Simulation summary

According to r2SCAN, the Pb_Ti defect (site 1 of 2) in Ti6NbMoC4 (R3m, rhombohedral) (1/12 substitution) has a lattice constant a of 6.162 Å, a lattice constant c of 14.92 Å, a mean distance from the doped site to its 3 nearest neighbours of 2.671 Å and a change in volume per atom of 3.175 %. According to HSE06, Ir substituting for Si (site 1 of 2) in SiO2 (Ibam) (8.33% Ir) has a lattice constant a of 5.087 Å, a lattice constant b of 10.80 Å, a lattice constant c of 9.020 Å, a mean distance from the doped site to its 4 nearest neighbours of 1.893 Å and a change in volume per atom of 1.135 %. According to r2SCAN, Hf8C3N2 (C2/m, monoclinic) has a lattice constant a of 11.22 Å, a lattice constant b of 6.471 Å and a lattice constant c of 5.646 Å. At the r2SCAN level, Pb substituting for In (site 2 of 3) in Pt3In2 (P63/mmc) (1 in 16) shows a lattice constant a of 5.617 Å, a lattice constant c of 13.88 Å, a mean distance from the doped site to its 6 nearest neighbours of 2.774 Å and a change in volume per atom of 0.514 %.